First-principles data

[DFT (r2SCAN)] diffusion of the interstitial C along the (101)[010] symmetric tilt grain boundary in θ-CuAl2 (remark: not checked against measurements; a lower structure of the clean boundary exists): defect segregation energy with respect to bulk CuAl2 (negative = bound) = -0.64 eV